formula  space group  system  experiment  theory  remark  result
C₆H₈N₂Se₂  #14  -  -  LDA  doubtful: it includes the strain energy of another functional's geometry  heat of formation -0.1 eV/atom
Sn₂Pb₃Si₃  #38  +0.75% biaxial strain in the (001) plane  -  PBEsol  -  strain energy Es 0.678 meV per atom; mean biaxial stress (tension positive) 0.461 GPa
Y₃PdIn₅  #189  -  -  PBEsol  without LO-TO splitting  highest optical phonon frequency at Γ 171 cm-1
Ca2Pd3Ga  R-3m  -  -  SevenNet-l3i5 (machine-learned potential)  -  heat of formation -0.8 eV/atom
HfZrVS₆  #156  -  -  LDA  -  total magnetic moment per atom 0.1 μ_B/atom
ilmenite-type LiNbO₃  #148  -  LiNbO3 (R3c): band gap = 4.0 eV (approximate value)  RS-DDH  -  computed E_gap 6.2 eV
ordered WSe₁.₂₅Te₀.₇₅  #156  +1% biaxial strain in the (0001) plane  -  r²SCAN+D3(BJ)  -  out-of-plane strain normal to (0001) -0.500 %
Ba₂CoAuN₂  #47  on the lattice of Ba2CoCuN2  -  PBEsol  -  density of states N(E) averaged over approximately EF ± 0.4 eV 0.438 states/eV per atom; maximum atom-resolved spin moment 0.511 μ_B
β-PbO  Pbcm  -  refractive index = 2.51 (massicot, at 589 nm)  TASK  -  energy at which optical absorption first reaches 10 per micrometre 3.926 eV; optical reflectivity at a wavelength of 589 nm 16.05 %; n at 589 nm 2.337; extinction coefficient at 589 nm 0.000; n at 193 nm 1.991; extinction coefficient at 193 nm 1.443
C₈H₂F₄O₄  #12  at 4.5 GPa  -  r²SCAN+D3(BJ)  -  hole effective mass (harmonic mean over directions) 3.925 mₑ
SnF₄  #15  at 1 GPa  -  r²SCAN+D3(BJ)  without LO-TO splitting  highest optical phonon frequency at Γ 550 cm-1
Ni₈CuAu₃  #187  -  -  PBEsol  doubtful  spin polarization near EF -41.94 %